r2SCAN+rVV10 predicts that NbSeSI2 in P-1 (remark: doubtful: it includes the strain energy of another functional's geometry) has a formation energy from the elements of -0.90 eV/atom.
DFT-HSE06 gives HfTiN in P3m1, #156 (remark: doubtful: it includes the strain energy of another functional's geometry) a formation energy from the elements of -1.29 eV/atom.